Computed values

Compound, Symmetry, Case, Method, Remark, Result
hydroxylated monoclinic HfO2 (-111) facet with 2.3 terminal OH and 2.3 μ-OH groups per nm², -, "surface Hf atom (bonded to 6 O, and to Cl of the adsorbate; 1.8 Å below the adsorbate-free surface's top heavy atom; one of 2 alike) beside intact adsorbed SiCl4, coverage 0.76 per nm²", PBEsol ΔSCF on r2SCAN+rVV10 geometries, "its lab check passed, but had no case like this; at best metastable, as a reacted form is lower; less sure for a transition metal in a compound", hafnium 4f7/2 core-electron binding energy shift (ΔCEBE) from the same level in the substrate 0.05 eV
gaseous SnMe2I2⁺, -, "doublet, rearranged, cation of: diiododimethyltin", ωB97X-D3(BJ), -, zero-point energy EZP 2.029 eV
2H-WS2, P63/mmc, substitutional Ge impurity at the S site (Ge_S), DD-RSH-CAM, -, "PL FWHM (300 K, hole capture, initial charge -2) 0.16 eV"
Si, -, "Ga–Fe defect pair (Ga_Si–Fe_i), charge 0, spin 3/2, about C3v symmetry, nucleus: Fe with 9 Si at 2.44 to 2.80 Å and 1 Ga at 2.49 Å, part of the defect and with the most spin", HSE06, "transition-metal guests' couplings missed their lab check; the orbital term is left out, and may be large", ⁵⁷Fe principal HFCC (least of the three by magnitude) -8.37 MHz; principal value of A(⁵⁷Fe) with the middle absolute value -17.8 MHz; largest-magnitude principal component of A(⁵⁷Fe) -17.8 MHz; core-electron contribution to the iron-57 contact hyperfine constant -30.2 MHz
gas-phase ligand exchange Ru(CH3)Cp(CO)2 + AlH3 → RuH(CH3)(CO)2 + AlH2Cp, -, -, ωB97X-D3(BJ), -, "entropy change at 298 K and 1 bar from the separated reactants to the singlet activated complex of step 1 of 2 -152.6 J/(mol K); zero-point energy contribution to the transition-state enthalpy relative to the separated reactants (singlet pathway, step 1 of 2) 6.1 kJ mol⁻¹"
Cl solute at the Cu Σ5(210)[001] STGB (fcc), -, "substituting for Cu, 7.0 solute atoms per nm²", PBEsol + Landauer transport, the same calculation in r2SCAN missed its lab check on pure metals' clean boundaries; the solute changed the boundary's structure; the solute may have parted the grains; may not be converged, ΔγGB (specific resistance change from the clean GB) 3.86 fΩ m²; specific resistance 4.00 fΩ m²; mean electron reflection probability 82.3 %; specific Landauer conductance (per unit area) 0.2056 ×10¹⁵ S/m²
gas-phase reaction Si2Cl6 + NH3 → SiCl3(NH2) + SiHCl3, -, -, PBE0-D3(BJ), not checked against measurements; the barrier from the reactants' complex may be much higher, "ΔH‡ (298 K), one step, relative to separated reactants 120.5 kJ mol⁻¹; activation entropy at 298 K and 1 bar for a single step, relative to separated reactants -132 J/(mol K)"
R-stacked bilayer of trigonal prismatic MoS2 with the top-layer anions directly above the bottom-layer metal atoms, -, "under a vertical pressure of 1 GPa, sites lettered from the bottom, anions in capitals", r2SCAN+rVV10, not checked against measurements, VBM at Γ relative to the vacuum level above -5.660 eV; proportion of the valence-band-edge state localised in layer 1 from the bottom 46 %; proportion of the valence-band-edge state localised in layer 2 from the bottom 54 %; conduction band minimum at K relative to the top vacuum level -4.462 eV; fraction of the CBM state localized on layer 1 from the bottom 100 %; fraction of the CBM state localized on layer 2 from the bottom 0.00 %
reaction SnF(OH)3(g) + e⁻ → SnF(OH)2⁺(g) + OH⁻(g) + e⁻, -, -, CCSD(T)//ωB97X-D3(BJ), not checked against measurements, 0 K thermochemical threshold energy 10.71 eV
amorphous In-Ga-Zn-O (In:Ga:Zn = 1:3:6), -, "Zn atom (bonded to 4 O; 1.87 Å from the defect) at an O vacancy (charge +2; the missing O was bonded to 1 Ga and 2 Zn; nearest metals Zn at 1.9 Å, Ga at 2.4 Å, Zn at 2.5 Å, Ga at 2.8 Å and Zn at 3.6 Å)", r2SCAN, "not checked against measurements; a learned potential made the glass; without the cell's charged background, about 0.2 eV higher per unit of positive charge; with the core hole its sign may differ", "Zn 1s binding energy shift without final-state effects, relative to the Zn average in the defect-free film 0.77 eV; Zn 1s BE shift (initial state only, same atom, defective minus pristine) 0.18 eV"
"Mo (110), bare", -, "reaction MoOF4 → MoF4* + O* at a full inhibitor layer of aniline (bound by aniline → C6H6N* + ½ H2; 2.6 per nm²), 1.54 nm² cell", optB88-vdW//r2SCAN+rVV10, not checked against measurements; an unconfirmed saddle, "transition-state energy referenced to the reactants at infinite separation -0.44 eV; ΔETS = ETS(with inhibitor) − ETS(without inhibitor), best site on each surface 3.12 eV"
fluorite-type PtGa2, -, r2SCAN structure, PBEsol, -, "ρ₀ × λ, isotropic constant electron mean free path 8.12 ×10⁻¹⁶ Ω m²"
Pca2₁ Hf0.5Zr0.5O2 with La on 12.5% and Ta on 12.5% of the cation sites, -, "stress-free, one quasi-random Hf12Zr12La4Ta4O64 cell", PBEsol, "not checked against measurements; the polar phase is strongly distorted; uncertain, as one strain is very soft", "arithmetic mean of the Voigt and Reuss bulk moduli 142 GPa; Hill shear modulus, GH 60 GPa"
clean (100) face of TiN versus amorphous Si3N4 carrying 4.3 NH2 and 4.3 NH groups per square nanometer, -, "initial uptake of bis(ethylcyclopentadienyl)ruthenium after the inhibitor pivalic acid (100 Pa; a layer with a one-molecule gap in each cell wherever it stays), precursor at 10 Pa", transition-state theory on r2SCAN+rVV10 (no better than guessing on published processes), "this method missed its lab check on sticking probabilities; first steps on ideal surfaces, not a film's selectivity; one patch of a glass that a learned potential made; the slab has a lower form; this approach missed its lab check on selectivity; uptake on Si3N4 may be too high; uptake on TiN(100) may be too low", log10(rate on TiN(100) / rate on Si3N4) at 150 °C -40.5; log10(rate on TiN(100) / rate on Si3N4) at 250 °C -32.6; log10(rate on TiN(100) / rate on Si3N4) at 350 °C -27.3
the reaction Al(N(CH3)2)2(Me-amd)* → Al(N(CH3)2)(Me-amd)* + N(CH3)2* on Al-terminated θ-CuAl2(001), -, "Me-amd: N,N'-dimethylacetamidinate", optB88-vdW//rev-vdW-DF2, the same calculation in rev-vdW-DF2 missed its lab check, forward activation barrier from the adsorbed reactant 1.09 eV; energy of the activated complex relative to the reactant in the gas phase -1.59 eV
gas-phase reaction Al(CH3CH(CH2)CH3)2(acac) → Al(CH3CH(CH2)CH3)(acac) + CH3CH(CH2)CH3, -, acac: acetylacetonate, rev-vdW-DF2//PBE0-D3(BJ), not checked against measurements, enthalpy of reaction at 298 K 299.0 kJ mol⁻¹
solution-phase equilibrium [RuO3(OH)(H2O)]⁻ ⇄ [RuO3(OH)2]²⁻ + H⁺ (solvent: water), -, -, PBE0-D3(BJ)/SMD//B3LYP-D4 with 12 explicit outer waters, the same calculation in ωB97M-V/SMD missed its lab check; the method's mean absolute error on like measurements is 2.2 log units, pKa value at 25 °C 6.8
"non-crystalline RuO2 skin on Ru(0001) carrying 3.8 OH groups per nm² (native oxide of ruthenium, modelled)", -, "butanethiol adsorbed, 1.57 nm² cell, gas at 10 Pa", transition-state theory on r2SCAN+rVV10, not checked against measurements; one patch of a glass that a learned potential made, "log10 of the equilibrium site occupancy (fraction of sites) by the intact molecule at 250 °C, neglecting reactions 0.0"
isolated system of one neutral aluminum atom and one neutral niobium atom, -, "lowest electronic state found, classical scattering by the repulsive part of the potential, Nb striking Al at rest, by laboratory energy", scalar-relativistic r2SCAN, not checked against measurements, cross-section for nuclear stopping at an energy of 444 eV 585 eV Å²; cross-section for nuclear stopping at an energy of 1333 eV 1010 eV Å²; cross-section for nuclear stopping at an energy of 4443 eV 1620 eV Å²; cross-section for nuclear stopping at an energy of 13330 eV 2300 eV Å²
clean m-ZrO2(-111), -, "Ru atom (bonded to 10 C) of intact adsorbed Ru(EtCp)2, coverage 0.75 per nm²", r2SCAN ΔSCF on r2SCAN+rVV10 geometries, "its lab check passed, but had no case like this; its calibration, in a metal, may not carry over; less sure for a transition metal in a compound", binding energy Eb of the ruthenium 3d5/2 level with respect to the vacuum level of the surface without adsorbates (calibrated to one measured line) 285.59 eV
"TiO2 in the rutile structure with Ti partially replaced by Sc and Ta (1 and 1, respectively, in 16 formula units)", -, "lowest arrangement found, stress-free, space group Fmm2, the ideal rutile cell's axes a ≤ b", PBEsol on r2SCAN+rVV10 geometries, not checked against measurements; its symmetry isn't settled, mean Ti Born charge Z* parallel to a 6.18 e; average Born dynamical charge of Ti along b 6.18 e; average c-axis Born charge of titanium 7.51 e; mean Ta Born charge Z* parallel to a 7.67 e; average Born dynamical charge of Ta along b 7.67 e; average c-axis Born charge of tantalum 8.12 e
amorphous Al2SiO5, -, one triplet O2 molecule, PBE0-D3(BJ) on r2SCAN+rVV10 geometries, not checked against measurements; a learned potential made the glass; the search can miss sites where the gas takes an electron or reacts; in some cells counted from a lower form of the glass, "dissolution energy at the most favourable site (referenced to the free gas, negative for binding, 5-cell median) 0.25 eV"
gas-phase reaction Ti(OiPr)4 + HF → TiF(OiPr)3 + iPrOH, -, -, PBE0-D3(BJ), -, magnitude of the imaginary vibrational frequency at the first-order saddle point 381 cm^-1; length of the F-H bond being cleaved at the first-order saddle point 1.118 Å; length of the Ti-O bond being cleaved at the first-order saddle point 1.978 Å; TS O-H bond distance (bond being made) 1.216 Å; TS Ti-F bond distance (bond being made) 2.229 Å
HfSiO4, I41/amd, "vacancy of Hf, charge -3, spin 1/2, about Cs symmetry, nucleus: O with 1 Si at 1.63 Å and 2 Hf at 2.11 to 2.31 Å, 2.84 Å from the atom with the most spin, mean of 2 alike", r2SCAN on HSE06 geometries, this charge is never the stable one, ¹⁷O NQCC 2.79 MHz; integrated spin magnetization in the atom's Voronoi volume 0.023 electrons